First-principles data

| Formula | Case | Method | Remark | Result |
|---|---|---|---|---|
| amorphous 1:2:1 indium-gallium-zinc oxide | O atom (bonded to 1 In and 2 Ga at 1.86 to 2.06 Å), defect-free, quenched sample 4 | HSE06 on r2SCAN geometries | such values missed their lab check; a learned potential made the glass | C_Q (e²qQ/h) of ¹⁷O 4.65 MHz |
| amorphous InGaZnO4 (cooled at 270 K/ps) | O atom (bonded to 2 In, 1 Ga and 1 Zn; to 2 In and 1 Zn without the defect; 3.31 Å from the defect) at interstitial H (charge -1; as a hydroxyl; nearest metals Zn at 2.4 Å, Zn at 2.4 Å, In at 2.5 Å, Ga at 2.6 Å and In at 2.6 Å) | r2SCAN | such values missed their lab check; a learned potential made the glass; metals trap two of the electrons, and in HSE06 such forms are almost never as stable as charge +1 | C_Q (e²qQ/h) of ¹⁷O -1.23 MHz; quadrupolar asymmetry 0.72 |
| amorphous 4:1:1 indium-gallium-zinc oxide | O atom (bonded to 3 In and 1 Zn; 3.50 Å from the defect) at an O vacancy (charge 0; the missing O was bonded to 1 In and 2 Ga; nearest metals Ga at 1.4 Å, In at 1.9 Å, Ga at 2.0 Å, In at 3.5 Å and In at 3.6 Å) | r2SCAN | such values missed their lab check; a learned potential made the glass | C_Q (e²qQ/h) of ¹⁷O 2.87 MHz; quadrupolar asymmetry 0.55 |
| amorphous 3:1:2 indium-gallium-zinc oxide | O atom (bonded to 2 In and 1 Ga; 3.08 Å from the defect) at an O vacancy (charge +2; the missing O was bonded to 4 In; nearest metals In at 2.0 Å, In at 2.3 Å, In at 2.4 Å, In at 2.4 Å and Ga at 3.3 Å) | HSE06 on r2SCAN geometries | such values missed their lab check; a learned potential made the glass; includes a lasting rearrangement of the glass | C_Q (e²qQ/h) of ¹⁷O 4.93 MHz |
| amorphous 3:1:1 indium-gallium-zinc oxide | O atom (bonded to 3 In and 1 Zn; 3.62 Å from the defect) at an O vacancy (charge 0; the missing O was bonded to 2 In and 2 Zn; nearest metals In at 1.8 Å, Zn at 2.0 Å, Zn at 2.1 Å, In at 2.4 Å and Zn at 3.2 Å) | LAK on r2SCAN geometries | such values missed their lab check; a learned potential made the glass | C_Q (e²qQ/h) of ¹⁷O 1.77 MHz |
| amorphous In-Zn oxide (In:Zn = 1:3) | O atom (bonded to 2 In and 3 Zn; 3.86 Å from the defect) at interstitial H (charge +1; as a hydroxyl; nearest metals Zn at 2.5 Å, In at 2.6 Å, Zn at 2.6 Å, Zn at 2.6 Å and Zn at 2.6 Å) | HSE06 on r2SCAN geometries | such values missed their lab check; a learned potential made the glass | C_Q (e²qQ/h) of ¹⁷O -1.72 MHz |
| amorphous indium-zinc oxide (1:2 In:Zn) | O atom (bonded to 2 In and 2 Zn; 3.39 Å from the defect) at interstitial H (charge -1; as H on metal; nearest metals In at 1.9 Å, In at 1.9 Å, In at 3.1 Å, Zn at 3.1 Å and Zn at 3.2 Å) | LAK on r2SCAN geometries | such values missed their lab check; a learned potential made the glass; usually not the lowest form at this charge | C_Q (e²qQ/h) of ¹⁷O 1.87 MHz |
| amorphous 2:2:1 indium-gallium-zinc oxide | O atom (bonded to 3 In and 1 Ga; 3.63 Å from the defect) at interstitial H (charge -1; as a hydroxyl; nearest metals In at 2.6 Å, In at 2.6 Å, In at 2.8 Å, Zn at 3.1 Å and In at 3.2 Å) | HSE06 on r2SCAN geometries | such values missed their lab check; a learned potential made the glass; metals trap two of the electrons, and in HSE06 such forms are almost never as stable as charge +1; includes a lasting rearrangement of the glass | C_Q (e²qQ/h) of ¹⁷O 4.00 MHz |
| amorphous indium-gallium oxide (1:1 In:Ga) | O atom (bonded to 2 In and 2 Ga; 2.85 Å from the defect) at an O vacancy (charge +2; the missing O was bonded to 2 In and 1 Ga; nearest metals In at 2.2 Å, In at 2.4 Å, Ga at 2.8 Å, Ga at 3.1 Å and Ga at 3.4 Å) | r2SCAN | such values missed their lab check; a learned potential made the glass; includes a lasting rearrangement of the glass | C_Q (e²qQ/h) of ¹⁷O 3.69 MHz; quadrupolar asymmetry 0.27 |
| amorphous In-Ga-Zn oxide (In:Ga:Zn = 5:1:3) | O atom (bonded to 2 In and 2 Zn; 3.42 Å from the defect) at an O vacancy (charge 0; the missing O was bonded to 4 In; nearest metals In at 1.7 Å, In at 1.9 Å, In at 2.1 Å, In at 2.6 Å and Zn at 3.2 Å) | HSE06 on r2SCAN geometries | such values missed their lab check; a learned potential made the glass; it may ionize in a larger cell | C_Q (e²qQ/h) of ¹⁷O -2.66 MHz |
| amorphous In-Zn oxide (In:Zn = 1:1) | O atom (bonded to 2 In and 1 Zn; 2.86 Å from the defect) at an O vacancy (charge +2; the missing O was bonded to 4 In; nearest metals In at 2.1 Å, In at 2.3 Å, In at 2.6 Å, In at 2.7 Å and Zn at 3.0 Å) | r2SCAN | such values missed their lab check; a learned potential made the glass; includes a lasting rearrangement of the glass | C_Q (e²qQ/h) of ¹⁷O 5.03 MHz; quadrupolar asymmetry 0.16 |
| amorphous In-Ga-Zn oxide (In:Ga:Zn = 1:3:6) | O atom (bonded to 1 In, 1 Ga and 2 Zn at 2.01 to 2.19 Å), defect-free, quenched sample 2 | HSE06 on r2SCAN geometries | such values missed their lab check; a learned potential made the glass; the sign means little, as η is near 1 | C_Q (e²qQ/h) of ¹⁷O 2.81 MHz |
| amorphous In-Ga-Zn oxide (In:Ga:Zn = 10:1:1) | O atom (bonded to 2 In, 1 Ga and 1 Zn at 2.00 to 2.33 Å), defect-free, quenched sample 1 | r2SCAN with semicore states | such values missed their lab check; a learned potential made the glass | C_Q (e²qQ/h) of ¹⁷O 4.26 MHz |
| amorphous 2:1:2 indium-gallium-zinc oxide | O atom (bonded to 1 In, 1 Ga and 1 Zn; 3.32 Å from the defect) at interstitial H (charge +1; as a hydroxyl; nearest metals Zn at 2.5 Å, Zn at 2.6 Å, In at 2.8 Å, Zn at 2.9 Å and Zn at 3.0 Å) | HSE06 on r2SCAN geometries | such values missed their lab check; a learned potential made the glass | C_Q (e²qQ/h) of ¹⁷O 4.88 MHz |
| amorphous In-Ga oxide (In:Ga = 1:2) | O atom (bonded to 2 In and 2 Ga at 1.87 to 2.38 Å), defect-free, quenched sample 2 | r2SCAN | such values missed their lab check; a learned potential made the glass | C_Q (e²qQ/h) of ¹⁷O 2.83 MHz; quadrupolar asymmetry 0.64 |
| amorphous indium-gallium oxide (3:1 In:Ga) | O atom (bonded to 4 In; 3.05 Å from the defect) (the lower in coupling of 2 such) at an O vacancy holding two H (charge +2; as one H on metal and a hydroxyl; the missing O was bonded to 3 In; nearest metals In at 1.8 Å, In at 2.2 Å, In at 2.3 Å, In at 3.7 Å and In at 3.7 Å) | LAK on r2SCAN geometries | such values missed their lab check; a learned potential made the glass | C_Q (e²qQ/h) of ¹⁷O -2.50 MHz |